chalcopyrite lithium aluminum ditelluride / the study of doping limits (r2SCAN, against HSE06's band edges) / EC − EF at the n-type doping limit: 0.87 eV / Fermi-level limit for hole doping, measured upward from the top of the valence band: 0.29 eV / lesser of the p-type doping limit above EV and the n-type doping limit below EC: 0.29 eV
Ba2CdO3 (C2/c) / the study of doping limits (r2SCAN, against HSE06's band edges) / EC − EF at the n-type doping limit: 0.38 eV / Fermi-level limit for hole doping, measured upward from the top of the valence band: 0.62 eV
In2S3 (R-3c) / the study of doping limits (r2SCAN, against HSE06's band edges) / EC − EF at the n-type doping limit: -1.08 eV / Fermi-level limit for hole doping, measured upward from the top of the valence band: 0.73 eV / lesser of the p-type doping limit above EV and the n-type doping limit below EC: -1.08 eV
CaSn(BO3)2 (R-3) / the study of doping limits (r2SCAN, against HSE06's band edges) / EC − EF at the n-type doping limit: 0.85 eV / Fermi-level limit for hole doping, measured upward from the top of the valence band: 1.27 eV
Hg2BeTe3 (Cmc21) / the study of doping limits (r2SCAN+rVV10, against HSE06's band edges) / EC − EF at the n-type doping limit: 0.33 eV / Fermi-level limit for hole doping, measured upward from the top of the valence band: -0.54 eV
kesterite Ag2ZnGeS4 (I-4) / the study of doping limits (r2SCAN+rVV10, against HSE06's band edges) / EC − EF at the n-type doping limit: 0.64 eV / Fermi-level limit for hole doping, measured upward from the top of the valence band: 0.26 eV
Ag2ZnSnTeS3 (Cm) / the study of doping limits (r2SCAN+rVV10, against HSE06's band edges) / EC − EF at the n-type doping limit: 0.26 eV / Fermi-level limit for hole doping, measured upward from the top of the valence band: -0.21 eV
Cu2WO4 (copper tungsten oxide) (P-1) / the study of doping limits (r2SCAN, against HSE06's band edges) / EC − EF at the n-type doping limit: 1.07 eV / Fermi-level limit for hole doping, measured upward from the top of the valence band: 0.05 eV / lesser of the p-type doping limit above EV and the n-type doping limit below EC: 0.05 eV
CuHg2AlTe4 (copper mercury aluminum telluride) (Pmn21) / the study of doping limits (r2SCAN+rVV10, against HSE06's band edges) / EC − EF at the n-type doping limit: 0.419 eV / Fermi-level limit for hole doping, measured upward from the top of the valence band: 0.03 eV
CsLuCdTe3 (cesium lutetium cadmium telluride) (Cmcm) / the study of doping limits (r2SCAN+rVV10, against HSE06's band edges) / EC − EF at the n-type doping limit: 0.47 eV / Fermi-level limit for hole doping, measured upward from the top of the valence band: -0.33 eV / max(n-type doping limit below CBM, p-type doping limit above VBM): 0.47 eV
Al4(P2S6)3 (C2) / the study of doping limits (r2SCAN+rVV10, against HSE06's band edges) / EC − EF at the n-type doping limit: 1.15 eV / Fermi-level limit for hole doping, measured upward from the top of the valence band: 0.48 eV
BaAu2GeSe4 (I222) / the study of doping limits (r2SCAN+rVV10, against HSE06's band edges) / EC − EF at the n-type doping limit: 0.72 eV
CsCuPdSe5 (cesium copper palladium selenide) (P21/m) / the study of doping limits (r2SCAN+rVV10, against HSE06's band edges) / EC − EF at the n-type doping limit: 0.56 eV / Fermi-level limit for hole doping, measured upward from the top of the valence band: 0.28 eV
Na2ZrSe3 (sodium zirconium selenide) (C2/m) / the study of doping limits (r2SCAN+rVV10, against HSE06's band edges) / EC − EF at the n-type doping limit: -0.28 eV / Fermi-level limit for hole doping, measured upward from the top of the valence band: 0.11 eV / max(n-type doping limit below CBM, p-type doping limit above VBM): 0.11 eV
LuAl3C3 (lutetium aluminum carbide) (P63/mmc) / the study of doping limits (r2SCAN+rVV10, against HSE06's band edges) / EC − EF at the n-type doping limit: -1.09 eV / Fermi-level limit for hole doping, measured upward from the top of the valence band: -0.26 eV / max(n-type doping limit below CBM, p-type doping limit above VBM): -0.26 eV
Pb4Ti3TeO13 (R3m) / the study of doping limits (r2SCAN, against HSE06's band edges) / EC − EF at the n-type doping limit: 0.36 eV / Fermi-level limit for hole doping, measured upward from the top of the valence band: 1.85 eV
alpha-AgVO3 (C2/c) / the study of doping limits (r2SCAN, against HSE06's band edges) / EC − EF at the n-type doping limit: 1.22 eV
RbBiS2 (rubidium bismuth sulfide) (R-3m) / the study of doping limits (r2SCAN+rVV10, against HSE06's band edges) / EC − EF at the n-type doping limit: -0.02 eV / Fermi-level limit for hole doping, measured upward from the top of the valence band: 0.60 eV
In3GaSb4 (indium gallium antimonide) (P-43m) / the study of doping limits (r2SCAN+rVV10, against HSE06's band edges) / EC − EF at the n-type doping limit: -0.60 eV / Fermi-level limit for hole doping, measured upward from the top of the valence band: -0.64 eV / lesser of the p-type doping limit above EV and the n-type doping limit below EC: -0.64 eV
Y2O2Se (yttrium oxyselenide) (P-3m1) / the study of doping limits (r2SCAN, against HSE06's band edges) / EC − EF at the n-type doping limit: -0.65 eV / Fermi-level limit for hole doping, measured upward from the top of the valence band: -0.51 eV / lesser of the p-type doping limit above EV and the n-type doping limit below EC: -0.65 eV
Ca3Cu2Sn2P4 (P-3m1) / the study of doping limits (r2SCAN+rVV10, against HSE06's band edges) / EC − EF at the n-type doping limit: 0.01 eV / Fermi-level limit for hole doping, measured upward from the top of the valence band: -1.04 eV / lesser of the p-type doping limit above EV and the n-type doping limit below EC: -1.04 eV
BaCuScTe3 (barium copper scandium telluride) (Cmcm) / the study of doping limits (r2SCAN, against HSE06's band edges) / EC − EF at the n-type doping limit: 0.34 eV / Fermi-level limit for hole doping, measured upward from the top of the valence band: -0.48 eV
ErBi2O4I (P4/mmm) / the study of doping limits (r2SCAN, against HSE06's band edges) / EC − EF at the n-type doping limit: -0.33 eV / Fermi-level limit for hole doping, measured upward from the top of the valence band: 0.31 eV
Ga4TiO8 (gallium titanium oxide) (C2/m) / the study of doping limits (r2SCAN, against HSE06's band edges) / EC − EF at the n-type doping limit: 0.25 eV / Fermi-level limit for hole doping, measured upward from the top of the valence band: 2.15 eV / lesser of the p-type doping limit above EV and the n-type doping limit below EC: 0.25 eV
Ca5ZnO6 (calcium zinc oxide) (C2/m) / the study of doping limits (r2SCAN, against HSE06's band edges) / EC − EF at the n-type doping limit: 1.58 eV / Fermi-level limit for hole doping, measured upward from the top of the valence band: 0.64 eV
Zn2Sn2Sb3P (C2) / the study of doping limits (r2SCAN+rVV10, against HSE06's band edges) / EC − EF at the n-type doping limit: 0.07 eV / Fermi-level limit for hole doping, measured upward from the top of the valence band: -0.37 eV
Mg2Cd3S5 (magnesium cadmium sulfide) (I-4m2) / the study of doping limits (r2SCAN+rVV10, against HSE06's band edges) / EC − EF at the n-type doping limit: -0.47 eV / Fermi-level limit for hole doping, measured upward from the top of the valence band: 0.21 eV / max(n-type doping limit below CBM, p-type doping limit above VBM): 0.21 eV
Nd2HgO4 (neodymium mercury oxide) (C2/m) / the study of doping limits (r2SCAN, against HSE06's band edges) / EC − EF at the n-type doping limit: 0.78 eV / Fermi-level limit for hole doping, measured upward from the top of the valence band: 1.00 eV
KCuSe4 (P212121) / the study of doping limits (r2SCAN+rVV10, against HSE06's band edges) / EC − EF at the n-type doping limit: 0.42 eV / Fermi-level limit for hole doping, measured upward from the top of the valence band: -0.23 eV
In2GeTe (I-42d) / the study of doping limits (r2SCAN+rVV10, against HSE06's band edges) / EC − EF at the n-type doping limit: -0.40 eV / Fermi-level limit for hole doping, measured upward from the top of the valence band: 0.15 eV
Sr2AlSbO6 (Fm-3m) / the study of doping limits (r2SCAN, against HSE06's band edges) / EC − EF at the n-type doping limit: 0.84 eV / Fermi-level limit for hole doping, measured upward from the top of the valence band: 0.84 eV / lesser of the p-type doping limit above EV and the n-type doping limit below EC: 0.84 eV
Ag2ZnSiO4 (Pc) / the study of doping limits (r2SCAN, against HSE06's band edges) / EC − EF at the n-type doping limit: 0.14 eV / Fermi-level limit for hole doping, measured upward from the top of the valence band: 0.86 eV / lesser of the p-type doping limit above EV and the n-type doping limit below EC: 0.14 eV